First-principles data

Stillinger-Weber (force field) gives the 4H-zinc monosulfide (10-10) surface (t<sub>film</sub> = 13.3 Å) a surface energy per unit area of 1.0 J m⁻².